With RPBE//rev-vdW-DF2, we obtain for cleavage of hydrogen from surface-bound CH3CCH, with CH2CCH and H both staying adsorbed, on TaSi2(10-12) terminated by silicon an E_TS − E_IS, with the adsorbed reactant as initial state of 0.94 eV and an E_TS relative to the gas-phase reactant of -0.73 eV.

Calculations on Vac(Ga) in α-GaN (spin-polarized, total moment 3 μB at charge state 0 and 2 μB at charge state -1) with DD-r²SCAN (remark: the spin is unsure) yield an ε(-/0) − E_v of 1.70 eV and an E_c − ε(-/0) of 1.99 eV.

With scalar-relativistic PBE0, we obtain for an isolated pair of neutral Al and Br atoms (lowest electronic state found, relative to the separate atoms) (remark: not checked against measurements) an interaction potential at an internuclear distance of 1.8 Å of -1.705 eV and an interaction potential at an internuclear distance of 2 Å of -3.818 eV.

Calculations on the electron-impact fragmentation of GaOCl gas into the cation GaO⁺ and the atomic anion Cl⁻ with CCSD(T)//ωB97X-D3(BJ) (remark: not checked against measurements) yield a 0 K thermochemical limit for the reaction of 10.25 eV.

With a mean-field microkinetic model on rev-vdW-DF2 (worse than guessing on published processes), we obtain for thermal ALD of RuAl on Al-terminated RuAl(100) from RuCp2, then Al(C2H5)3 (doses: 10 Pa for 2 s then 100 Pa for 10 s, with 5 s purges) (remark: this model missed its lab check; the model has no sink for the precursor's carbon, so any that stays limits growth; the cycles deposit an excess of the co-reactant's metal; the co-reactant alone keeps depositing its own metal) a net Al atom uptake per ALD cycle at 200 °C of 140 atoms/nm², a net Ru atom uptake per ALD cycle at 200 °C of 0.0053 atoms/nm², a net Al atom uptake per ALD cycle at 300 °C of 17000 atoms/nm², a net Ru atom uptake per ALD cycle at 300 °C of 0.045 atoms/nm², a net Al atom uptake per ALD cycle at 400 °C of 520000 atoms/nm² and a net Ru atom uptake per ALD cycle at 400 °C of 0.14 atoms/nm².

Calculations on an ordered monolayer of the phosphonic acid C4H11O3P (R-PO(OH)2 → RPO3* + H2, R = butyl) on pristine TiN(100) with r²SCAN+rVV10 on rev-vdW-DF2 geometries (remark: not checked against measurements; a small difference, which magnifies errors) yield a ΔE_rxn per additional molecule for a coverage change from 3.20 to 3.74 nm⁻² (exothermic if negative) of -1.0 eV and a ΔE_rxn per additional molecule for a coverage change from 3.74 to 4.48 nm⁻² (exothermic if negative) of -2.6 eV.

Calculations on N(O) in monoclinic ZrO2 [P21/c, monoclinic] (charge +2, spin 1/2, on the O site with 3 Zr at a mean 2.09 Å, about C1 symmetry, nucleus: O with 3 Zr at 2.07 to 2.18 Å, 2.63 Å from the atom with the most spin) with DD-PBE0 on HSE06 geometries (remark: the sign means little, as η is near 1) yield a nuclear quadrupole coupling constant of ¹⁷O of 0.58 MHz.

With r2SCAN, we obtain for an O atom (bonded to 1 In and 2 Ga; to 2 In and 1 Ga without the defect; 2.50 Å from the defect) at an O vacancy holding two H (charge 0; as two H on metals; the missing O was bonded to 1 In and 2 Ga; nearest metals Ga at 1.9 Å, In at 2.4 Å, In at 3.1 Å, Ga at 3.3 Å and Ga at 3.4 Å) in amorphous In-Ga-O with In:Ga = 1:2 (remark: such values missed their lab check; a learned potential made the glass; includes a lasting rearrangement of the glass) a NQCC C_Q for ¹⁷O of 3.70 MHz and an EFG tensor asymmetry of 0.62.

Calculations on Co(Rh) in Rh [Fm-3m, cubic] with PBEsol + defect scattering theory (remark: the functionals differ widely) yield a dρ_0/dc (c → 0) of 1.19 μΩ cm per at.%.

With RPBE on r²SCAN+rVV10 geometries, we obtain for a shorted PbTiO3 FeCAP (P4mm phase, (001) orientation) with RuO2-terminated SrRuO3(001) on both sides (17 cation planes thick, ending in PbO, cubic perovskite SrRuO3 strained to fit the film, abrupt single-domain model, with Ba in place of all the outermost cations at its top interface, polarized away from the top interface) (remark: the same calculation in HSE06 missed its lab check; sensitive to spin; a band edge is near the Fermi level in r2SCAN+rVV10, so carriers may spill into the film) an electron barrier height for polarization directed away from the interface of 1.33 eV, an electron Schottky barrier height with polarization pointing toward the interface of -0.02 eV, an E_F − E_V at the interface that the polarisation points away from of 0.37 eV and a hole Schottky barrier height with polarization pointing toward the interface of 1.72 eV.

Calculations on Pt(i) in Si-I (defect conc. 1E20/cm³, charge 0) with r²SCAN + T-matrix and Boltzmann transport (remark: this method missed its lab check; rough, as an atom is too loosely held to be harmonic) yield a phononic thermal conductivity k_ph at 200 K of 63.0 W/m·K, a phononic thermal conductivity k_ph at 400 K of 43.4 W/m·K and a phononic thermal conductivity k_ph at 600 K of 33.4 W/m·K.

With r²SCAN-D4//ωB97X-D3(BJ), we obtain for electron ionization of gaseous Ta(SiH3)Cl4 with neutral loss of TaCl4 to leave SiH3⁺ and 2 free electrons (remark: not checked against measurements) a 0 K thermochemical limit for the reaction of 10.17 eV.

Calculations on a free-standing (010) film of 6 cation layers cut from polar orthorhombic (Pca21) Hf0.5Zr0.5O2 (polar axis c, Hf and Zr in alternate planes, with 2 H2O taken up on each face per 27 Å² cell) with one-shot HSE06 on r²SCAN+rVV10 orbitals and geometries (remark: not checked against measurements; sensitive to the arrangement of H; the k-mesh can miss a band edge) yield an average ionization potential of the two surfaces of 7.83 eV, an electron affinity averaged over both surfaces of 1.96 eV and a computed E_gap (counting any surface states) of 5.87 eV.

With PBEsol + Boltzmann transport with a constant mean free path, we obtain for ZrNiBi [F-43m] (r2SCAN structure) (remark: the same calculation in r2SCAN missed its lab check) a single-band carrier concentration at 295 K from the absolute value of the mean R_H of 3.43 ×10²² cm⁻³ and a μ_Hall/ℓ (T = 295 K, MFP ℓ in nm) of 1.38 cm²/(V s).

Calculations on interstitial H (charge 0; with a neutral H atom or a hole on O) in amorphous In-Ga-Zn oxide (In:Ga:Zn = 5:1:6) with LAK on r²SCAN geometries (remark: not checked against measurements; a learned potential made the glass; such forms are almost never the stable ones; most sites ionize in HSE06) yield a standard deviation of the full EPR spectrum due to In, Ga and H hyperfine coupling, averaged over 10 sites of 15.0 mT, a smallest overall electron spin resonance rms line width due to In, Ga and H hyperfine structure among 10 sites of 8.3 mT, an rms width of the whole ESR spectrum from In, Ga and H hyperfine splittings (largest of 10 sites) of 22.5 mT and a 1σ dispersion across 10 sites of the root-mean-square width of the complete electron paramagnetic resonance spectrum from In, Ga and H hyperfine couplings of 4.4 mT.

Calculations on Al-substituted 3C-SiC (F-43m, 0.926% of the Si sublattice, dopant concentration 4.5×10²⁰ cm⁻³) (periodic dopants in charge state q = 0, undoped lattice parameters from r2SCAN) with r2SCAN (remark: not checked against measurements) yield a mean lattice strain Δa/a on cell relaxation of 0.053 %, a fractional lattice constant change divided by dopant number density of 1.18 Å3 and a computed lattice-strain component of ΔE_g upon doping of 0.001 eV.

With r2SCAN, we obtain for (In, Y)-codoped w-AlN with In on 12.5% and Y on 12.5% of cation sites (σ = 0, monodomain, single SQS configuration, Al36In6Y6N48) (remark: not checked against measurements) an elastic constant C11 of 311 GPa, an elastic constant C12 of 131 GPa, an elastic constant C13 of 113 GPa, an elastic constant C33 of 291 GPa and an elastic constant C44 of 91 GPa.

With PBEsol, we obtain for an Al adatom on Ta(110) (prior to any reaction with the substrate) (remark: the same calculation in r2SCAN+rVV10 missed its lab check) an energy released on adsorbing a free atom from vacuum (positive if exothermic) of 3.89 eV.

With LAK on r²SCAN geometries, we obtain for an O atom (bonded to 4 In; 3.09 Å from the defect) at an O vacancy holding one H (charge +1; as H on metal; the missing O was bonded to 2 In and 2 Ga; nearest metals Ga at 2.0 Å, In at 2.1 Å, Ga at 2.3 Å, In at 2.7 Å and Ga at 3.3 Å) in amorphous In-Ga-O with In:Ga = 3:1 (remark: such values missed their lab check; a learned potential made the glass; the sign means little, as η is near 1) a NQCC C_Q for ¹⁷O of 1.35 MHz.

With r2SCAN, we obtain for NaTl-type ZnLi [Fd-3m, cubic] (remark: not checked against measurements) a PDOS_Li-s(E_F)/ΣPDOS(E_F) of 23 %, a Li p contribution to the projected density of states at the Fermi level of 18 %, a PDOS_Zn-s(E_F)/ΣPDOS(E_F) of 14 %, a Zn p contribution to the projected density of states at the Fermi level of 44 % and a Zn d-state weight in the summed PDOS at E_F of 1 %.

Calculations on the reaction Ta(NH3)Cl* → Ta(NH3)* + Cl* on N-terminated ε-TaN(10-11) with harmonic transition-state theory on RPBE//rev-vdW-DF2 yield a log10 k_f(200 °C) in s⁻¹ of 4.3, a log10 k_f(300 °C) in s⁻¹ of 5.7, a log10 k_f(400 °C) in s⁻¹ of 6.7 and a log10 of the backward rate constant in site⁻¹ s⁻¹ at 300 °C and unit coverages of 7.8.

Calculations on the reaction O-[C4H12NSi]* + HfCl4 → O-HfCl3* + [C4H12NSi]Cl at a full inhibitor layer of bis(dimethylamino)dimethylsilane (bound by SiMe2(NMe2)2 + H* → SiC4H12N* + C2H7N; 3.1 per nm²), less one molecule per cell, on a-Ta2O5 with an OH site density of 4.7 sites/nm² (1.27 nm² supercell, gas pressure 10 Pa) with transition-state theory on ωB97M-V//r²SCAN+rVV10 (remark: not checked against measurements; one patch of a glass that a learned potential made; other bonds change too; the slab has a lower form; with estimated vibrations) yield a log₁₀ of the net reaction rate per surface site (s⁻¹) at 150 °C, side reactions ignored of -6.5, a log₁₀ of the net reaction rate per surface site (s⁻¹) at 250 °C, side reactions ignored of -5.4 and a log₁₀ of the net reaction rate per surface site (s⁻¹) at 350 °C, side reactions ignored of -4.7.

Calculations on V_O in amorphous In-Ga-Zn-O (In:Ga:Zn = 4:2:3 at. ratio) (168-atom supercell, sample 4) with HSE06 + transition-state theory with r²SCAN prefactors (remark: a learned potential made the glass; not checked against measurements) yield a log D (base 10, D in cm²/s) at 100 °C with E_F pinned at the CBM and trapping in the 0 charge state of -18.6, a log D (base 10, D in cm²/s) at 200 °C with E_F pinned at the CBM and trapping in the 0 charge state of -15.2, a log D (base 10, D in cm²/s) at 300 °C with E_F pinned at the CBM and trapping in the 0 charge state of -12.9 and a log D (base 10, D in cm²/s) at 400 °C with E_F pinned at the CBM and trapping in the 0 charge state of -11.3.

With transition-state theory on r²SCAN+rVV10, we obtain for the reaction H(g) + CH3* → CH2* + H2(g) (abstraction by a radical) at a surface C atom on otherwise H-covered 4H-SiC(000-1) (a neighbouring C bears H, 0.98 nm² cell) (remark: this method missed its lab check on barriers) a log rate (base 10, s⁻¹ per free site) with the gas at 1 Torr as the initial state, at 1100 °C of 5.4.

Calculations on the reaction O-H* + HfCl4 → O-HfCl3* + HCl at a full inhibitor layer of trimethoxy(phenyl)silane (bound by SiPh(OMe)3 + H* → SiC8H11O2* + CH4O; 2.1 per nm²) on a-SiO2 with an OH site density of 4.1 sites/nm² (A = 1.45 nm² per cell) with HSE06-D3(BJ)//r²SCAN+rVV10 (remark: not checked against measurements; one patch of a glass that a learned potential made; the slab has a lower form) yield an apparent activation energy relative to the separated reactants of -0.68 eV, an activation energy E_a referenced to the adsorbed state of 0.73 eV, a shift of the transition-state energy by the inhibitor, inhibited less uninhibited surface, each at its best site of 0.06 eV, a ΔE_rxn (separated reactants → adsorbed products) of -0.86 eV and an overall reaction energy, separated reactants to separated products of -0.60 eV.

With r2SCAN, we obtain for a Ga atom (bonded to 4 O; 3.92 Å from the defect) at an O vacancy holding two H (charge +2; as one H on metal and a hydroxyl; the missing O was bonded to 2 Ga and 1 Zn; nearest metals Ga at 1.4 Å, Zn at 1.9 Å, Ga at 2.3 Å, Zn at 3.6 Å and Zn at 3.6 Å) in amorphous Ga-Zn-O with Ga:Zn = 1:5 (remark: not checked against measurements; a learned potential made the glass; includes a lasting rearrangement of the glass; without the cell's charged background, about 0.2 eV higher per unit of positive charge; with the core hole its sign may differ) an initial-state gallium 1s core-electron binding energy minus its mean value in the film without defects of 0.20 eV and a Ga 1s binding energy shift in the initial-state approximation, relative to the same atom without the defect of -0.33 eV.

With optB88-vdW//r²SCAN+rVV10, we obtain for the reaction O-H* + HfCp(OMe)3 → O-Hf(C5H5)(OMe)2* + MeOH (HfCp(OMe)3 = (cyclopentadienyl)trimethoxohafnium) at a full inhibitor layer of bis(dimethylamino)dimethylsilane (bound by SiMe2(NMe2)2 + H* → SiC4H12N* + C2H7N; 1.7 per nm²), less one molecule per cell, on a-HfO2 with an OH site density of 6.7 sites/nm² (A = 1.19 nm² per cell) (remark: not checked against measurements; one patch of a glass that a learned potential made) an apparent activation energy relative to the separated reactants of -1.56 eV, an activation energy E_a referenced to the adsorbed state of 0.43 eV, a shift of the transition-state energy by the inhibitor, inhibited less uninhibited surface, each at its best site of 0.30 eV, a ΔE_rxn (separated reactants → adsorbed products) of -1.60 eV and an overall reaction energy, separated reactants to separated products of -1.46 eV.

Calculations on the gas-phase dissociative electron attachment e⁻ + W(vinyl)F5 → WF5 + C2H3⁻ with B2GP-PLYP-D3(BJ)//ωB97X-D3(BJ) (remark: not checked against measurements) yield a 0 K thermochemical limit for the reaction of 1.90 eV.

With ωB97M-V without VV10//ωB97X-D3(BJ), we obtain for gaseous Cu(acac)(CNMe) (name: (acetylacetonato)(methyl isocyanide)copper) (remark: not checked against measurements) a mean static electronic polarisability of 19.5 Å3.

Calculations on CoSi2 [Fm-3m, cubic] (fluorite, under uniaxial compressive stress in the [100] direction) with r2SCAN (remark: past the first instability in r2SCAN) yield a lateral strain normal to both the load axis and [010] at 26% axial compression of 11.2 %, a lateral strain normal to both the load axis and [010] at 28% axial compression of 12.7 % and a lateral strain normal to both the load axis and [010] at 30% axial compression of 14.4 %.

Calculations on one F atom replacing one O atom in amorphous In-Ga-Zn oxide (In:Ga:Zn atomic ratio 2:2:1) (O site with Ga–O = 1.79 Å and In–O = 2.10, 2.12 Å before defect formation, E_F = E_CBM, chemical potentials from ½F2 and ½O2) with HISS (remark: a learned potential made the glass; not checked against measurements; one site in one model) yield an energy of formation for charge state +1 of -0.19 eV and an energy of formation for charge state -1 of 0.45 eV.

With ωB97M-V/SMD//B3LYP-D4, we obtain for Sn-O bond breaking by H2O in the water-solvated Sn(OH)3-OSn(OH)3 cluster model of SnO2 (2 extra explicit H2O, pure water, hydrolysis reaction) (remark: this method missed its lab check; rough, as its top isn't a saddle; the metal has fewer neighbors than in many solids, so may react far more easily than its film; the metal may hold too few waters; ωB97M-V's barriers on metals are below measured ones; forms with a further bridge, which can be much lower, were left out) a Gibbs free energy barrier at 25 °C (largest rise from the reactants or any preceding minimum) of 42.6 kJ mol⁻¹ and a log10 of the reaction rate per bond in 1/s from the Eyring equation for pure water at 25 °C of 5.3.